Calculated properties

formula; space group; case; method; work function φ [eV]; lab value
Al2W4BaB4; #121; (001)-oriented surface; DFT (r2SCAN); 2.3; -
AuCuSc2; #225; (110)-oriented surface; DFT (r2SCAN); 3.7; -
Co2FeTi; #123; (111)-oriented surface; DFT (r2SCAN); 4.2; -
ZnAgTe2; #122; (001)-oriented surface; DFT (r2SCAN); 5.2; -
Ga2Ni4Ge5; #166; (01-12)-oriented surface, no spin; DFT (r2SCAN); 4.7; -
TaNi5PoSe; Cmmm; (010) surface, no spin; r2SCAN+rVV10; 4.0; -
Tl2Sc7N6; P63/mmc; (0001) surface; r2SCAN+rVV10; 4.5; -
AlFe; #74; (103)-oriented surface; DFT (r2SCAN); 3.7; -
Ir3GeSi2; #62; (031)-oriented surface; DFT (r2SCAN); 4.8; -
Sc3Hf2B4N3; R-3m; (01-12) surface; DFT (r2SCAN); 3.4; -
NiTiScSi2; #59; (121)-oriented surface, no spin; DFT (r2SCAN); 4.1; -
CaF2-type CoSi2; -; (331)-oriented surface, no spin; DFT (PBEsol); 4.9; CoSi2 (Fm-3m): work function 4.62 eV (polycrystal)
Sn3Ca9Li2O4; #65; (100)-oriented surface; r2SCAN+rVV10; 3.2; -
Sn7Te8; #123; (001)-oriented surface; r2SCAN+rVV10; 5.1; -
LiCuAl; P-3m1; (11-20) surface; DFT (r2SCAN); 3.6; -
Sc6Tl2Sb3Te6; #148; (0001)-oriented surface; DFT (r2SCAN); 3.9; -